## NaMn₂InTe₄ (I-42m, tetragonal)
PBEsol+U results
net magnetic moment: 0.00 μB per atom

## Li₃Cr₃FeO₈ (P-1, triclinic)
PBE+U results
net magnetic moment: 0.20 μB per atom